formula & space group & functional & density of states within about 0.4 eV of the Fermi energy [states/eV per atom] \\
\hline
orthorhombic Ga$_{3}$B$_{5}$N$_{6}$As$_{2}$ & Pmm2 & rev-vdW-DF2 & 0.224 \\